1. ordered Mg0.125Zn0.875Se (F-43m), As_i, chemically ordered alloy: r²SCAN closest arsenic–zinc distance, charge state +1 2.30 Å, closest arsenic–selenium distance, charge state 0 2.31 Å, closest arsenic–selenium distance, charge state -1 2.35 Å